DFT results

HSE06 hybrid DFT run on B on S's site in free-standing monolayer 1T-HfS2 (remark: such sites, shapes and spins missed their lab check) finished: minimum B–S distance for defect charge -1 = 1.97 Å, Bader charge of the B atom in charge state -1 = -0.86 e, total spin moment, charge state -2 = 1 Bohr magnetons, minimum B–Hf distance for defect charge -2 = 2.21 Å, Bader charge of the B atom in charge state -2 = -1.34 e